First-principles data

compound, space group, case, functional, remark, result
tetragonal titanium trialuminide (Al₃Ti), I4/mmm, "TiAl3 prototype, Pearson symbol tI8", PBEsol on rescaled r2SCAN geometries, not checked against measurements, bulk ballistic conductance per unit area along [11-1] at 300 K 0.514 ×10¹⁵ S/m²
cubic tantalum (Ta), Im-3m, -, RPBE on rescaled r2SCAN geometries, not checked against measurements, bulk ballistic conductance per unit area along [10-1] at 300 K 1.68 ×10¹⁵ S/m²
hexagonal tungsten carbide (WC), P-6m2, -, PBEsol on rescaled r2SCAN geometries, not checked against measurements, bulk ballistic conductance per unit area along [1-100] at 300 K 0.303 ×10¹⁵ S/m²
cubic zirconium nitride (ZrN), Fm-3m, -, RPBE on rescaled r2SCAN geometries, not checked against measurements, bulk ballistic conductance per unit area along [1-21] at 300 K 1.12 ×10¹⁵ S/m²
hexagonal ruthenium (Ru), P6₃/mmc, -, PBEsol on rescaled r2SCAN geometries, not checked against measurements, bulk ballistic conductance per unit area along [11-20] at 300 K 1.47 ×10¹⁵ S/m²
cubic ruthenium aluminide (RuAl), Pm-3m, -, RPBE on rescaled r2SCAN geometries, not checked against measurements, bulk ballistic conductance per unit area along [1-21] at 300 K 1.33 ×10¹⁵ S/m²
cubic aluminum (Al), Fm-3m, -, RPBE on rescaled r2SCAN geometries, not checked against measurements, bulk ballistic conductance per unit area along [111] at 300 K 1.46 ×10¹⁵ S/m²
cubic trimolybdenum silicide (Mo₃Si), Pm-3n, -, PBEsol + non-self-consistent spin-orbit coupling on rescaled r2SCAN geometries, not checked against measurements, bulk ballistic conductance per unit area along [10-1] at 300 K 0.763 ×10¹⁵ S/m²
PtSi, Pnma, -, PBEsol + non-self-consistent spin-orbit coupling on rescaled r2SCAN geometries, not checked against measurements, bulk ballistic conductance per unit area along [001] at 300 K 0.390 ×10¹⁵ S/m²
tetragonal tantalum arsenide (TaAs), I4₁md, -, PBEsol + non-self-consistent spin-orbit coupling on rescaled r2SCAN geometries, not checked against measurements, bulk ballistic conductance per unit area along [010] at 300 K 0.0330 ×10¹⁵ S/m²
W, Im-3m, -, RPBE on rescaled r2SCAN geometries, not checked against measurements, bulk ballistic conductance per unit area along [1-1-1] at 300 K 0.862 ×10¹⁵ S/m²
hexagonal molybdenum phosphide (MoP), P-6m2, -, PBEsol on rescaled r2SCAN geometries, not checked against measurements, bulk ballistic conductance per unit area along [1-100] at 300 K 0.620 ×10¹⁵ S/m²
orthorhombic nickel monosilicide (NiSi), Pnma, -, r2SCAN, not checked against measurements, bulk ballistic conductance per unit area along [100] at 300 K 0.647 ×10¹⁵ S/m²
cubic nickel disilicide (NiSi₂), Fm-3m, -, RPBE on rescaled r2SCAN geometries, not checked against measurements, bulk ballistic conductance per unit area along [011] at 300 K 0.595 ×10¹⁵ S/m²
orthorhombic rhodium silicide (RhSi), Pnma, -, PBEsol on rescaled r2SCAN geometries, not checked against measurements, bulk ballistic conductance per unit area along [100] at 300 K 0.119 ×10¹⁵ S/m²
cubic cobalt monosilicide (CoSi), P2₁3, -, PBEsol on rescaled r2SCAN geometries, not checked against measurements, bulk ballistic conductance per unit area along [010] at 300 K 0.0757 ×10¹⁵ S/m²
Al3Sc, Pm-3m, -, r2SCAN, not checked against measurements, bulk ballistic conductance per unit area along [100] at 300 K 0.581 ×10¹⁵ S/m²
RuSi, Pm-3m, -, r2SCAN, not checked against measurements, bulk ballistic conductance per unit area along [100] at 300 K 0.433 ×10¹⁵ S/m²
cubic silver (Ag), Fm-3m, -, PBEsol + non-self-consistent spin-orbit coupling on rescaled r2SCAN geometries, not checked against measurements, bulk ballistic conductance per unit area along [011] at 300 K 0.925 ×10¹⁵ S/m²
orthorhombic titanium monosilicide (TiSi), Pnma, -, PBEsol on rescaled r2SCAN geometries, not checked against measurements, bulk ballistic conductance per unit area along [010] at 300 K 0.263 ×10¹⁵ S/m²
cubic cobalt disilicide (CoSi₂), Fm-3m, -, RPBE on rescaled r2SCAN geometries, not checked against measurements, bulk ballistic conductance per unit area along [1-10] at 300 K 0.783 ×10¹⁵ S/m²
hexagonal palladium silicide (Pd₂Si), P-62m, -, PBEsol on rescaled r2SCAN geometries, not checked against measurements, bulk ballistic conductance per unit area along [1-100] at 300 K 0.345 ×10¹⁵ S/m²
tetragonal copper dialuminide (CuAl₂), I4/mcm, -, RPBE on rescaled r2SCAN geometries, not checked against measurements, bulk ballistic conductance per unit area along [1-1-1] at 300 K 0.971 ×10¹⁵ S/m²
PtAl, P213, -, PBEsol + non-self-consistent spin-orbit coupling on rescaled r2SCAN geometries, not checked against measurements, bulk ballistic conductance per unit area along [001] at 300 K 0.198 ×10¹⁵ S/m²
cubic IrAl, Pm-3m, -, RPBE on rescaled r2SCAN geometries, not checked against measurements, bulk ballistic conductance per unit area along [1-10] at 300 K 0.321 ×10¹⁵ S/m²
cubic nickel monoaluminide (NiAl), Pm-3m, -, RPBE on rescaled r2SCAN geometries, not checked against measurements, bulk ballistic conductance per unit area along [1-10] at 300 K 0.997 ×10¹⁵ S/m²
cubic gold (Au), Fm-3m, -, PBEsol on rescaled r2SCAN geometries, not checked against measurements, bulk ballistic conductance per unit area along [10-1] at 300 K 0.918 ×10¹⁵ S/m²
IrSi, Pnma, -, PBEsol + non-self-consistent spin-orbit coupling on rescaled r2SCAN geometries, not checked against measurements, bulk ballistic conductance per unit area along [001] at 300 K 0.313 ×10¹⁵ S/m²
tetragonal molybdenum disilicide (MoSi₂), I4/mmm, -, PBEsol + non-self-consistent spin-orbit coupling on rescaled r2SCAN geometries, not checked against measurements, bulk ballistic conductance per unit area along [1-1-1] at 300 K 0.155 ×10¹⁵ S/m²
orthorhombic dinickel silicide (Ni₂Si), Pnma, -, RPBE on rescaled r2SCAN geometries, not checked against measurements, bulk ballistic conductance per unit area along [100] at 300 K 0.659 ×10¹⁵ S/m²
Mo, Im-3m, -, RPBE on rescaled r2SCAN geometries, not checked against measurements, bulk ballistic conductance per unit area along [100] at 300 K 1.25 ×10¹⁵ S/m²
cubic niobium (Nb), Im-3m, -, PBEsol + non-self-consistent spin-orbit coupling on rescaled r2SCAN geometries, not checked against measurements, bulk ballistic conductance per unit area along [1-1-1] at 300 K 1.92 ×10¹⁵ S/m²